DFT results

Compound; System; Theory; Remark; Core-level Ga 2p3/2 binding-energy shift (relative to the substrate's own line) [eV]
clean β-Ga2O3(010) surface; "surface Ga atom (bonded to 3 O, and to Cl of the adsorbate; 0.2 Å below the adsorbate-free surface's top heavy atom; one of 2 alike) beside reacted BCl3 (split into BCl2 (on Ga and O) and Cl (on Ga)), coverage 0.73 per nm²"; PBEsol ΔSCF on r2SCAN+rVV10 geometries; "its lab check passed, but had no case like this; the surface is metastable, as it has a lower form; other products may be lower"; 0.13
clean GaN(10-10) surface; "surface Ga atom (bonded to 3 N, and to N of the adsorbate; 0.1 Å below the adsorbate-free surface's top heavy atom; one of 2 alike) beside reacted SiH(NMe2)3 (split into C4H13N2Si (on Ga and N) and C2H6N (on Ga)), coverage 1.01 per nm²"; PBEsol ΔSCF on r2SCAN+rVV10 geometries; "its lab check passed, but had no case like this; other products may be lower"; 0.14